Simulation summary

cubic Co₂GaGe (Fm-3m), on the lattice of Co2AlGe by WC => electronic DOS in a window of about ±0.2 eV centered on the Fermi energy 0.408 states/eV per atom, mean Fermi speed 4.663 10⁵ m/s, spin polarization around the Fermi energy 29.54 %, largest local magnetic moment (spin contribution) 0.597 Bohr magnetons
orthorhombic Sr₂CuF₆ (Cmce), +0.5% uniaxial strain along [100] by r²SCAN => magnetic moment 0.11 μB/atom